We ran r²SCAN + SOC on PdSe (palladium(II) selenide) (P4<sub>2</sub>/m) (remark: The undoped crystal's own electrons and holes change the coefficient by 10 μV/K or more up to 10²⁰ per cm³ at 300 K, up to 10²¹ at 600 K and up to 10²¹ at 900 K, and the second set's often at heavier doping and lower temperature too. Those values, of which some even have their sign reversed, hang on the overlap, and on giving electrons and holes the same relaxation time. r2SCAN can close a real gap. HSE06 gives these bands a gap of 0.29 eV) and found that its intrinsic carrier density at room temperature is 5.8e+19 per cm³, its intrinsic carrier density at 600 K is 1e+20 per cm³ and its intrinsic carrier density at 900 K is 1.8e+20 per cm³.

When In<sub>2</sub>TeSe<sub>4</sub> (I4/m) is calculated with r²SCAN + SOC, the intrinsic carrier density at 900 K is 1.2e+16 per cm³.

When SnMgAg<sub>2</sub>S<sub>4</sub> (P-42m) is calculated with HSE06 + SOC, the intrinsic carrier density at 900 K is 3.8e+15 per cm³.

When Cu2InGaS4 (I-42m) is calculated with r²SCAN + SOC (remark: The undoped crystal's own electrons and holes change the coefficient by 10 μV/K or more up to 10¹⁸ per cm³ at 600 K and up to 10¹⁹ at 900 K, and the second set's often at heavier doping and lower temperature too. Those values, of which some even have their sign reversed, hang on the gap, and on giving electrons and holes the same relaxation time. r2SCAN usually makes a gap too narrow. HSE06 gives these bands a gap of 1.42 eV), the intrinsic carrier density at room temperature is 1.1e+14 per cm³, the intrinsic carrier density at 600 K is 1e+17 per cm³ and the intrinsic carrier density at 900 K is 1.4e+18 per cm³.

We ran hybrid DFT (HSE06) on DyCuSn (P63mc) and found that its intrinsic carrier density at room temperature is 4.5e+20 per cm³, its intrinsic carrier density at 600 K is 4.7e+20 per cm³ and its intrinsic carrier density at 900 K is 5e+20 per cm³.

We ran r²SCAN + SOC on AgCuIn2S4 (I-42m) (remark: The undoped crystal's own electrons and holes change the coefficient by 10 μV/K or more up to 10¹⁹ per cm³ at 600 K and up to 10²⁰ at 900 K, and the second set's often at heavier doping and lower temperature too. Those values, of which some even have their sign reversed, hang on the gap, and on giving electrons and holes the same relaxation time. r2SCAN usually makes a gap too narrow. HSE06 gives these bands a gap of 1.09 eV) and found that its intrinsic carrier density at room temperature is 1.8e+16 per cm³, its intrinsic carrier density at 600 K is 1.1e+18 per cm³ and its intrinsic carrier density at 900 K is 6.1e+18 per cm³.

We ran r²SCAN + SOC on CuDyOSe (P4/nmm) and found that its intrinsic carrier density at 900 K is 2e+15 per cm³.

We ran HSE06 + SOC on hexagonal calcium hydride and found that its intrinsic carrier density at 900 K is 5.5e+15 per cm³.

We ran r²SCAN + SOC on Rb<sub>2</sub>GeSe<sub>3</sub> (C2/m) and found that its intrinsic carrier density at 900 K is 3.9e+15 per cm³.

When CuBiO<sub>3</sub> (Pnma) is calculated with HSE06 + SOC, the intrinsic carrier density at 900 K is 4.2e+16 per cm³.

We ran r²SCAN + SOC on CdAlAsSe (R3m) and found that its intrinsic carrier density at 900 K is 1.1e+15 per cm³.

When AgYOTe (P4/nmm) is calculated with HSE06 + SOC, the intrinsic carrier density at 900 K is 6.2e+14 per cm³.

We ran HSE06 + SOC on Ag2GeTeS2 (Imm2) and found that its intrinsic carrier density at 600 K is 1.8e+15 per cm³ and its intrinsic carrier density at 900 K is 1.1e+17 per cm³.

We ran r²SCAN + SOC on Al<sub>2</sub>CS (P-4m2) (remark: The undoped crystal's own electrons and holes change the coefficient by 10 μV/K or more up to 10¹⁸ per cm³ at 900 K, and the second set's often at heavier doping and lower temperature too. Those values hang on the gap, and on giving electrons and holes the same relaxation time. r2SCAN usually makes a gap too narrow. HSE06 gives these bands a gap of 1.18 eV) and found that its intrinsic carrier density at 600 K is 1.2e+16 per cm³ and its intrinsic carrier density at 900 K is 3.7e+17 per cm³.

When Rh<sub>2</sub>SrGe<sub>2</sub> (I4/mmm) is calculated with r²SCAN + SOC (remark: The undoped crystal's own electrons and holes change the coefficient by 10 μV/K or more up to 10²¹ per cm³ at 300 K, up to 10²¹ at 600 K and up to 10²¹ at 900 K, and the second set's often at heavier doping and lower temperature too. Those values, of which some even have their sign reversed, hang on the overlap, and on giving electrons and holes the same relaxation time), the intrinsic carrier density at room temperature is 4.1e+21 per cm³, the intrinsic carrier density at 600 K is 4.1e+21 per cm³ and the intrinsic carrier density at 900 K is 4.1e+21 per cm³.

When ordered In<sub>0.75</sub>Al<sub>0.25</sub>N (Cm) is calculated with HSE06 + SOC, the intrinsic carrier density at 900 K is 5.8e+15 per cm³.